DFT results

Crystal & Space group & Case & Functional & Calculated bandgap energy [eV] \\
\hline
Pd3Cu3Au2 & Cmmm & -1% biaxial strain in the (001) plane & r²SCAN & 0.00 \\